Calculated properties

orthorhombic LaInO$_3$ (Pnma), $\mathrm{Y_{La}}$, 1 in 8 by DFT (r2SCAN) => cell parameter a 5.936 Å, lattice constant b 8.236 Å, c 5.704 Å, average distance from the dopant site to its 8 nearest neighbors 2.541 Å, per-atom volume change ΔV/V$_0$ -0.942 %
orthorhombic FeCo$_2$B (Pnma) by hybrid DFT (HSE06) => density of electronic states g(E) within roughly 0.4 eV on either side of the Fermi level 0.305 states/eV per atom, spin polarisation in the vicinity of the Fermi level -31.03 %, largest atomic spin magnetic moment 3.110 μB
stannite Cu$_2$FeSnS$_4$ by BEEF-vdW (remark: not the ground state) => theoretical occupied-unoccupied gap 0.000 eV
TaNbC2 (P4/nmm), (100) surface, 6.3 Å film by r2SCAN+SOC (remark: doubtful: it includes the strain energy of another functional's geometry) => surface energy γ 3.3 J m-2